Calculated properties

With r²SCAN+rVV10, we obtain for Cs4Fe3AuAl3H18 (space group R3) a ΔEf of -0.23 eV/atom. Calculations on the SiP4SeCl2(10-2) surface (space group P2_1/c) with r²SCAN+rVV10 yield a specific surface energy of 0.28 J/m2. Calculations on Ba6SnNb4O18 (space group R-3m) with r2SCAN yield a density of 6.39 g/cc, a decomposition energy ΔEd (compound minus competing phases) of -5 meV per atom and a cohesive energy of the solid of 6.27 eV/atom. With r²SCAN+rVV10, we obtain for Pb2GeS4 (space group P21) a magnetization M of 0.00 Bohr magnetons per atom. Calculations on the β-MnNi(211) surface with r2SCAN yield a specific surface energy of 2.30 J/m2. With Boltzmann equation in the hybrid HSE06, we obtain for pyrochlore Lu2V2O7 (temperature: 300) a mean relative phonon linewidth at 300 K (BTE, HSE06) of 17.60 %. With r2SCAN, we obtain for YAgO2 (space group R-3m) a ΔEf of -2.35 eV/atom. Calculations on Bi8TiF6 (space group P1) with r2SCAN yield a density of 7.76 g/cc, a decomposition energy ΔEd (compound minus competing phases) of 75 meV per atom and a cohesive energy of the solid of 3.49 eV/atom. With r²SCAN, from the optical spectrum, we obtain for Lu5Zr2TiN8 (space group P-3m1) an ωp,intra of 3.19 eV. With r2SCAN, we obtain for Lu2O2(O2) (space group P2_1/c) a volume per atom of 12.1 Å3/atom. Calculations on AcMg2Cd4 (space group I4/mmm) with r2SCAN yield a density of 7.05 g/cc, a decomposition energy ΔEd (compound minus competing phases) of 11 meV per atom, a cohesive energy of the solid of 1.87 eV/atom and a DOS at the Fermi level of 0.38 per eV per atom. Calculations on BaPbV2O7 (space group P2_1/c) (gap: G0W0) with the Bethe-Salpeter equation (on r²SCAN's bands) yield a BSE binding energy of the lowest singlet exciton of 1.398 eV, an E(first bright exciton) − E(S1) of 380 meV, an energy spacing from the lowest singlet exciton (S1) to the first nondark one of 6 meV, a total oscillator strength of the lowest bright exciton of 0.11 per nm³, an oscillator strength of the first bright exciton along its strongest polarization direction of 0.3 per nm³ and a ΔEST of 273.1 meV. Calculations on NaBa2CoN2 (space group P4_2/mnm) with r2SCAN yield a ΔEf of -0.46 eV/atom. Calculations on YMgSeS (space group Cmcm) with r²SCAN, from the Fermi surface yield a directionally averaged Drude plasma energy of 3.34 eV. With r2SCAN, we obtain for the BiTe4I(0001) surface (space group P3m1) a specific surface energy of 0.04 J/m2. With PBEsol, we obtain for Ta4C3SCl (space group R3m) a density of 11.15 g/cc, a decomposition energy ΔEd (compound minus competing phases) of 35 meV per atom and a DOS at the Fermi level of 0.37 per eV per atom. Calculations on the Ir3Ge7(110) surface (space group Im-3m) with r2SCAN yield a specific surface energy of 1.16 J/m2. Calculations on BaGe2O5 (space group Cmce) with r2SCAN yield a density of 6.13 g/cc, a decomposition energy ΔEd (compound minus competing phases) of 29 meV per atom and a cohesive energy of the solid of 5.24 eV/atom. With r2SCAN, we obtain for GeB3 (space group Imma) a clamped-ion permittivity ε∞ computed with the r2SCAN functional of 10.39. With AMSET without the carriers' screening of phonons (r²SCAN's bands fitted to HSE06's, with spin-orbit coupling), we obtain for HgS (space group Pnma) (temperature: 600, bands: hse06, carriers: electrons, doping: 19) an n-type Seebeck coefficient S (10¹⁹ cm⁻³, 600 K, AMSET) of -442 μV/K, an AMSET power factor at 600 K and optimal electron doping of 13.3 μW/(cm K²), a maximum n-type power factor along the best axis at 600 K (AMSET) of 22.1 μW/(cm K²), a best-to-worst-axis S²σ ratio at 600 K from AMSET, at the electron concentration that maximizes the best-axis S²σ of 8.6 and a peak dimensionless figure of merit for electron carriers at 600 K with an assumed phonon thermal conductivity κph of 0.55. Calculations on the (112) surface of TiNbRu4Ga2 (space group P4/mmm) with PBEsol yield a specific surface energy of 2.50 J/m2. With r2SCAN, we obtain for Nb2Mo2SiC3 (space group P6_3/mmc) a shear modulus of 144 GPa and an elastic modulus (E) of 365 GPa. Calculations on the (111) surface of ScNi (space group Pm-3m) (no spin) with r2SCAN yield an E_vac − EF of 3.31 eV. With r²SCAN, from the optical spectrum, we obtain for MgSc3Ti9N14 (space group R3) an ωp,intra of 3.38 eV. In the lab, In0.5Ga0.5As (alloy, F-43m) shows a thermal conductivity of 0.05 W/(cm K) (polycrystal, lattice part, minimum of the alloy series). Calculations on CuAu-I ordered InGaAs2 (space group P-4m2) (temperature: 300) with r²SCAN+rVV10 yield a highest principal lattice thermal conductivity (LTC) at 300 K from an r2SCAN phonon BTE calculation of 21.43 W/m·K, a mean κ_lat at 300 K with no phonon–isotope scattering (r2SCAN phonon BTE) of 20.61 W/m·K, a Γ_4ph/Γ_total of heat-carrying phonons at 300 K (r2SCAN, BTE) of 12.6 %, a Λ50 at 300 K (phonon BTE, r2SCAN) of 218.7 nm, a lattice thermal conductivity along the a axis at 300 K from the Boltzmann transport equation with r2SCAN of 21.43 W/m·K and a κL along b at 300 K (r2SCAN, phonon BTE) of 21.43 W/m·K. With r2SCAN, we obtain for IrPt (space group R-3m) a ΔEf of 0.03 eV/atom. With r²SCAN+rVV10, we obtain for In3AsS3 (space group Cm) a density of 4.47 g/cc, a decomposition energy ΔEd (compound minus competing phases) of 73 meV per atom and a cohesive energy of the solid of 3.47 eV/atom. With r²SCAN with the gap of HSE06, with independent particles, we obtain for NiO2 (space group C2/m) a thin-film extinction coefficient (k) at λ = 365 nm of 2.10 and a n_film(365 nm) of 4.02. With r2SCAN, we obtain for Li2PdSi (space group F-43m) a volume per atom of 12.9 Å3/atom. With PET-MAD scaled to r²SCAN, in a cluster expansion on structures that the potential relaxed and DFT didn't, we obtain for CuIn2PS2 (space group I-4m2) (pair: Cu In) a disordering temperature T_dis (DFT-scaled MLIP-CE) of 1530 K, an antisite fraction at 1000 K (MLIP cluster expansion scaled to DFT) of 17.2 % and an ordering energy from an MLIP-based cluster expansion, scaled to DFT of 69 meV per atom. With HSE06, we obtain for BaZn2O3 (space group Immm) a calculated VBM–CBM gap of 3.14 eV. With HSE06, we obtain for Tl12GeO4(TeO3)4 (space group I-43m) a volume per atom of 22.3 Å3/atom.